Calculated properties

Task: estimate the rVV10 result for a neutral tellurium vacancy defect (VTe) (site 1 of 4) in hexagonal ordered W0.25Mo0.75Te2 [P-6m2] (periodic cell with 36 atoms).
Answer: average nearest-neighbor outward relaxation at the defect site 0.478 Å and maximum host-atom displacement 1.778 Å

Q: What does DFT (PBEsol) give for a neutral silicon vacancy defect (VSi) in monoclinic Si2CO6 [C2] (periodic cell with 36 atoms)?
A: The average nearest-neighbor outward relaxation at the defect site is -0.126 Å and the maximum host-atom displacement is 0.350 Å.

Task: estimate the DFT (PBE) result for a neutral oxygen vacancy defect (VO) (next to 2 Al and 1 Ga) in β-GaAlO3 [C2/m] (periodic cell with 30 atoms).
Answer: average nearest-neighbor outward relaxation at the defect site -0.115 Å and maximum host-atom displacement 0.151 Å

Task: estimate the DFT (PBE) result for a neutral Pt-on-Ni antisite in PtNi2 [P-3m1] (27-atom cell).
Answer: average nearest-neighbor outward relaxation at the defect site 0.040 Å and maximum host-atom displacement 0.088 Å

Q: What does DFT (PBEsol) give for a neutral oxygen vacancy defect (VO) (site 2 of 4) in rhombohedral MgGa2O4 [R3m] (periodic cell with 28 atoms)?
A: The average nearest-neighbor outward relaxation at the defect site is -0.062 Å and the maximum host-atom displacement is 0.526 Å.

Q: What does DFT (PBEsol) give for neutral carbon on the silicon site (CSi) (site 2 of 2) in trigonal SnSi2C3 [P3m1] (periodic cell with 54 atoms)?
A: The average nearest-neighbor outward relaxation at the defect site is -0.219 Å and the maximum host-atom displacement is 0.221 Å.

Task: estimate the DFT (PBE) result for neutral indium on the antimony site (InSb) (site 1 of 2) in tetragonal ordered InAs0.25Sb0.75 [P-4m2] (periodic cell with 32 atoms).
Answer: average nearest-neighbor outward relaxation at the defect site 0.021 Å and maximum host-atom displacement 0.090 Å

Q: What does DFT (PBEsol) give for a neutral yttrium vacancy defect (VY) in trigonal YScInN3 [P3m1] (periodic cell with 24 atoms)?
A: The average nearest-neighbor outward relaxation at the defect site is 0.136 Å and the maximum host-atom displacement is 0.163 Å.

Task: estimate the r2SCAN meta-GGA result for a neutral oxygen vacancy defect (VO) (site 1 of 2) in tetragonal YSi2TaO8 [I-4] (periodic cell with 24 atoms).
Answer: average nearest-neighbor outward relaxation at the defect site -0.128 Å and maximum host-atom displacement 0.132 Å

Q: What does DFT (PBEsol) give for a neutral P vacancy (site 1 of 5) in In4GaP5 [Cm] (30-atom cell)?
A: The average nearest-neighbor outward relaxation at the defect site is -0.309 Å and the maximum host-atom displacement is 0.342 Å.

Q: What does r2SCAN meta-GGA give for a neutral Si vacancy (next to 1 Si) in Ba5Si3 [P4/ncc] (32-atom cell)?
A: The average nearest-neighbor outward relaxation at the defect site is -0.020 Å and the maximum host-atom displacement is 0.297 Å.

Task: estimate the r2SCAN meta-GGA result for a neutral Sc vacancy in rock-salt ScC [Fm-3m] (54-atom cell).
Answer: average nearest-neighbor outward relaxation at the defect site 0.139 Å and maximum host-atom displacement 0.139 Å

Q: What does DFT (PBEsol) give for a neutral hydrogen vacancy defect (VH) (site 1 of 2) in monoclinic H2Mg2SiO5 [Cm] (periodic cell with 40 atoms) (remark: doubtful: a label or description may not fit the structure that was computed)?
A: The average nearest-neighbor outward relaxation at the defect site is 0.188 Å.

Task: estimate the DFT (PBE) result for a neutral silicon vacancy defect (VSi) (site 2 of 4) in rhombohedral PbSi4C5 [R3m] (periodic cell with 30 atoms).
Answer: average nearest-neighbor outward relaxation at the defect site -0.770 Å and maximum host-atom displacement 2.262 Å

Task: estimate the DFT (PBEsol) result for a neutral carbon vacancy defect (VC) (site 1 of 2) in orthorhombic ordered Hf1.75Zr0.25CN [Fmm2] (periodic cell with 32 atoms).
Answer: average nearest-neighbor outward relaxation at the defect site 0.075 Å and maximum host-atom displacement 0.088 Å

Task: estimate the DFT (PBEsol) result for neutral hafnium on the strontium site (HfSr) in tetragonal Sr2HfSnO6 [I4/m] (periodic cell with 30 atoms).
Answer: average nearest-neighbor outward relaxation at the defect site -0.265 Å and maximum host-atom displacement 0.541 Å

Q: What does r2SCAN meta-GGA give for a neutral lanthanum vacancy defect (VLa) (site 1 of 3) in rhombohedral LaY [R3m] (periodic cell with 24 atoms)?
A: The average nearest-neighbor outward relaxation at the defect site is -0.016 Å and the maximum host-atom displacement is 0.070 Å.

Q: What does DFT (PBE) give for a neutral oxygen vacancy defect (VO) (next to 2 Nb) in tetragonal ordered KTa0.5Nb0.5O3 [P4/mmm] (periodic cell with 40 atoms)?
A: The average nearest-neighbor outward relaxation at the defect site is 0.210 Å and the maximum host-atom displacement is 0.210 Å.

Q: What does r2SCAN meta-GGA give for a neutral carbon vacancy defect (VC) in β-K2CO3 (periodic cell with 36 atoms)?
A: The average nearest-neighbor outward relaxation at the defect site is -0.338 Å and the maximum host-atom displacement is 0.629 Å.

Q: What does DFT (PBEsol) give for a neutral S-on-Se antisite in Cd2SSe [P-4m2] (under +3% of biaxial strain in the (001) plane, 32-atom cell)?
A: The average nearest-neighbor outward relaxation at the defect site is -0.086 Å and the maximum host-atom displacement is 0.086 Å.

Q: What does DFT (PBE) give for a neutral silicon vacancy defect (VSi) (site 2 of 2) in α-Si3N4 (periodic cell with 28 atoms)?
A: The average nearest-neighbor outward relaxation at the defect site is 0.134 Å and the maximum host-atom displacement is 0.298 Å.

Task: estimate the DFT (PBE) result for a neutral S vacancy in wurtzite ZnS [P63mc] (under -0.5% of biaxial strain in the (0001) plane, 36-atom cell).
Answer: average nearest-neighbor outward relaxation at the defect site -0.215 Å and maximum host-atom displacement 0.522 Å

Q: What does DFT (PBEsol) give for a neutral oxygen vacancy defect (VO) in cubic Co3O4 (periodic cell with 28 atoms)?
A: The average nearest-neighbor outward relaxation at the defect site is -0.080 Å and the maximum host-atom displacement is 0.131 Å.

Task: estimate the r2SCAN meta-GGA result for a neutral aluminum vacancy defect (VAl) in trigonal TiNbAlC [P-3m1] (periodic cell with 32 atoms).
Answer: average nearest-neighbor outward relaxation at the defect site -0.003 Å and maximum host-atom displacement 0.086 Å

Q: What does DFT (PBEsol) give for neutral antimony on the gallium site (SbGa) (site 1 of 3) in monoclinic ordered Ga0.6Al0.4Sb [Cm] (periodic cell with 30 atoms)?
A: The average nearest-neighbor outward relaxation at the defect site is 0.257 Å and the maximum host-atom displacement is 0.279 Å.

Q: What does r2SCAN meta-GGA give for a neutral oxygen vacancy defect (VO) (site 1 of 3) in orthorhombic ordered Ta0.25Nb0.75O2 [Cmmm] (periodic cell with 24 atoms)?
A: The average nearest-neighbor outward relaxation at the defect site is -0.256 Å and the maximum host-atom displacement is 0.400 Å.

Q: What does PBE+D3(BJ) give for a neutral O vacancy in alpha-SnO [P4/nmm] (under -0.75% of biaxial strain in the (001) plane, 32-atom cell)?
A: The average nearest-neighbor outward relaxation at the defect site is -0.048 Å and the maximum host-atom displacement is 0.054 Å.

Task: estimate the DFT (PBE) result for a neutral Zn vacancy (next to 3 S and 1 Se) in Zn2SSe [P3m1] (under +1% of biaxial strain in the (0001) plane, 36-atom cell).
Answer: average nearest-neighbor outward relaxation at the defect site 0.001 Å and maximum host-atom displacement 0.160 Å

Task: estimate the DFT-LDA result for neutral gold on the phosphorus site (AuP) in hexagonal K5AuPAs [P63mc] (periodic cell with 32 atoms).
Answer: average nearest-neighbor outward relaxation at the defect site 0.311 Å and maximum host-atom displacement 0.311 Å

Q: What does PBE+D3(BJ) give for a neutral Mo vacancy (next to 3 S, 2 Se and 1 Te) in Mo4S3Se4Te [Pm] (24-atom cell)?
A: The average nearest-neighbor outward relaxation at the defect site is -0.002 Å and the maximum host-atom displacement is 0.666 Å.

Task: estimate the DFT (PBEsol) result for a neutral iridium vacancy defect (VIr) in rhombohedral IrCu [R-3m] (periodic cell with 32 atoms).
Answer: average nearest-neighbor outward relaxation at the defect site -0.031 Å and maximum host-atom displacement 0.067 Å

Q: What does r2SCAN meta-GGA give for a neutral silicon vacancy defect (VSi) (site 2 of 2) in tetragonal HfSi5N8 [I-4] (periodic cell with 28 atoms) (remark: doubtful: the cell, or its vacuum, may be too small for this result)?
A: The average nearest-neighbor outward relaxation at the defect site is 0.597 Å and the maximum host-atom displacement is 1.061 Å.